crystal, symmetry, system, theory, shortest S-Mo distance [Å], displacement of S off the lattice site [Å]
Mo, "Im3̄m, No. 229", "Ti_Mo–S_Mo defect pair, 108-site supercell, 2.75 Å apart, on lattice sites 3.15 Å apart, sharing 4 host neighbours", r²SCAN, 2.53, 0.40